Formula	Case	Functional	Remark	E_HOMO (slab, before reaction, vs. vacuum) [eV]	Slab conduction band minimum (CBM) including surface states, relative to vacuum, before reaction [eV]	Highest occupied eigenvalue of the reacted slab, referenced to the vacuum level, with no gas-phase products present [eV]
H-Si(110) surface with each top Si atom singly terminated	etch step (*Si)(*SiH)2SiH + HF(g) + H2O(g) → (*Si)(*SiH)SiHF + *SiH2 + H2O(g) (HF breaking the Si-Si chain bond, with H2O as the proton's relay), 1.25 nm² cell	r2SCAN+rVV10	its k-points omit Γ, so the gap may be too wide	-5.31	-3.23	-5.42